Computed values

1. BrOsTh (space group P4/nmm): r2SCAN+rVV10 volume 25 Å³ per atom